Formula; Case; Theory; Remark; Result
2×1-reconstructed Si(100) with both atoms of each dimer terminated by one Cl apiece; tricarbonyl(trimethylenemethane)ruthenium adsorbed, 1.18 nm² supercell; optB88-vdW//r2SCAN+rVV10; not checked against measurements; non-dissociative adsorption energy (negative if bound) -0.48 eV
clean NiAl(110) surface; "reaction Hf(NMe2)4 → Hf(NMe2)3* + NMe2* (Hf(NMe2)4 = tetrakis(dimethylamido)hafnium) at a full inhibitor layer of butanethiol (bound by BuSH → C4H9S* + ½ H2; 6.5 per nm²), less one molecule per cell,, 0.92 nm² periodic slab, gas held at 10 Pa"; transition-state theory on r2SCAN+rVV10; "not checked against measurements; a lower path may exist; a product has no bond to the surface, and might desorb; a surface atom is drawn up, over an unknown barrier; an inhibitor lifts off the surface, over an unknown barrier; an unconfirmed saddle; includes a rearrangement of the surface; the inhibitors move aside, over an unknown barrier; the reference layer relaxed to a lower form; with estimated vibrations"; log10 of the back-reaction rate constant in s⁻¹ at 250 °C 10.0